DFT results

[LDA] NbTaScLaO8 in C2: calculated band gap = 3.38 eV
[PBE+D3(BJ)] WNbSe4 in Pmn2_1, sheet, 1 layer: calculated band gap = 0.00 eV